{"compound": "Cl adsorbed on clean Au(111), coverage 10.3 nm⁻²", "system": "in-plane supercell area: 0.87 nm2", "method": "r²SCAN+rVV10", "remark": "a rebuilt layer, which a real surface needn't reach", "mean net atomic charge (Bader) of added Cl with 2 Au neighbours [e]": -0.35, "d(Cl-Au), mean for added Cl bonded to 2 Au [angstrom]": 2.491}
{"compound": "sulfur diffusion along the Σ11 (332)[1-10] symmetric tilt grain boundary in face-centered cubic copper", "method": "DFT-PBEsol", "remark": "the same calculation in r2SCAN missed its lab check", "S_Cu–V_Cu pair migration barrier along [1-10] [eV]": 0.93, "S_Cu–V_Cu pair migration barrier along [11-3] [eV]": 1.10, "activation energy for migration of the S interstitial or interstitialcy along [1-10] [eV]": 0.65, "activation energy for migration of the S interstitial or interstitialcy along [11-3] [eV]": 1.73}
{"compound": "adsorbed NH2NH on Me-amd-precovered (2.5 nm⁻²) Rh(111)", "system": "1.57 nm² cell, Me-amd: N,N'-dimethylacetamidinate", "method": "rev-vdW-DF2", "net Bader charge of the adsorbate [e]": -0.17, "adsorption-induced work function change [eV]": -0.22, "upper end of the adsorbate's harmonic vibrational spectrum [cm^-1]": 3318}
{"compound": "unsupported (-111) nanosheet comprising 6 cationic layers of m-ZrO2 (P21/c)", "system": "bare, defects per 44 Å²: 2 Dy on Zr and 1 V_O, dopant position: cation layer 2 (surface = 1)", "method": "LDA on r²SCAN+rVV10 geometries", "remark": "not checked against measurements; includes a move of the O vacancy to the surface", "dopant solution energy per Dy atom, bixbyite Dy2O3 consumed and monoclinic ZrO2 released [eV per Dy]": -0.007, "change in vacuum-level offset upon doping (face nearer the dopants minus far face) [eV]": -0.38}
{"compound": "wurtzite GaN", "space_group": "P63mc", "system": "Ca on Ga's site next to Fe on Ga's site, charge 0, spin 2, about Cs symmetry, nucleus: Ga with 4 N at 1.94 to 1.98 Å, 3.17 Å from the atom with the most spin", "method": "PBEsol on HSE06 geometries", "remark": "the isotropic part lacks core polarization", "gallium-69 contact hyperfine constant [MHz]": 12.4, "⁶⁹Ga anisotropic hyperfine parameter b (A∥ = a + 2b) [MHz]": 1.37}
{"compound": "SiCl2 adsorbed on Si-terminated Mo3Si(110) precovered with 14.8 Si per nm²", "system": "1.35 nm² cell", "method": "r²SCAN+rVV10//rev-vdW-DF2", "remark": "the same calculation in rev-vdW-DF2 missed its lab check on clean surfaces; an adsorbed state may be short-lived; the layer has a lower arrangement that the search missed", "adsorption energy, with more negative values meaning stronger binding [eV]": -2.22, "coverage-induced change in adsorption energy from the clean surface (positive if weaker) [eV]": 0.45}
{"compound": "amorphous InGaZnO4 (a-InGaZnO4)", "system": "H atom (neighbours Ga at 1.61 Å (which has 3 O), Zn at 2.16 Å (4 O), In at 2.26 Å (5 O); nearest O at 2.42 and 2.67 Å) at an O vacancy holding one H (charge 0; as H on metal; the missing O was bonded to 1 In, 2 Ga and 1 Zn; nearest metals Ga at 1.8 Å, Zn at 2.1 Å, In at 2.3 Å, Ga at 2.4 Å and In at 3.3 Å)", "method": "HSE06 on r²SCAN geometries", "remark": "a learned potential made the glass; it may ionize in a larger cell; this form is never the stable one in HSE06", "s-channel spin population in the atom's projector augmented-wave sphere [electrons]": 0.001}
{"compound": "monoclinic HfO2", "space_group": "P21/c", "system": "Sc on Hf's site next to a vacancy of O, in its lowest form at each charge", "method": "DFT-r2SCAN", "remark": "not checked against measurements", "minimum eigenvalue of the elastic dipole tensor P(q = +1), electron chemical potential at the VBM (positive for a defect that expands the host) [eV]": -4.7, "elastic dipole tensor, middle principal component, q = +1, EF at VBM, positive if the defect expands the lattice [eV]": -0.4, "elastic dipole tensor, max. principal value (q = +1, EF at VBM, > 0 for expansion) [eV]": 2.2}
{"compound": "interstitial Ag solute atom in organically modified silicate glass (SiCOH) with two methyl groups to every three Si", "system": "in charge state +2, EF = (E_VBM + E_CBM)/2, averaged over the most favourable site per cell", "method": "DD-PBE0 on r²SCAN geometries", "remark": "not checked against measurements; the glass is a bond-switching model; this method may prefer other sites", "E_sol (ref. free Ag atom) [eV]": 2.82}
{"compound": "isolated Co adatom at the A-type step (square microfacet) of Mg(0001)", "method": "transition-state theory on r²SCAN+rVV10", "remark": "this method missed its lab check on barriers; the adatom is metastable, as it's lower once it enters or rearranges the surface; the prefactor is assumed, and may be tenfold off; only a scale, as the barrier is under 3 kT", "step-down rate per path via exchange with a step-edge atom at 25 °C [s⁻¹]": 1.4e+12, "step-down rate per path via exchange with a step-edge atom at 100 °C [s⁻¹]": 1.4e+12, "step-down rate per path via exchange with a step-edge atom at 250 °C [s⁻¹]": 1.5e+12, "step-down rate per path via exchange with a step-edge atom at 400 °C [s⁻¹]": 1.6e+12}
{"compound": "vacancy of Mo beside O on Te's site in free-standing monolayer 2H-MoTe2", "method": "DFT-HSE06", "remark": "the defect holds the carrier little better than the perfect sheet does; a charge is only barely stable; such values missed their lab check", "double acceptor level (-2/-1) above Ev [eV]": 1.50, "double acceptor level (-2/-1) below Ec [eV]": 0.07, "ε(-1/-2) vs. vacuum [eV]": -3.72}
{"compound": "an adlayer of atomic N on Ir(100)", "system": "1.19 nm² cell", "method": "RPBE//rev-vdW-DF2", "remark": "the surface itself rearranges", "average formation energy per adsorbate at a coverage of 8.4 nm⁻², relative to gas-phase N2 [eV]": 0.39, "average formation energy per adsorbate at a coverage of 10.1 nm⁻², relative to gas-phase N2 [eV]": 0.53, "average formation energy per adsorbate at a coverage of 11.8 nm⁻², relative to gas-phase N2 [eV]": 0.66, "average formation energy per adsorbate at a coverage of 13.4 nm⁻², relative to gas-phase N2 [eV]": 0.74}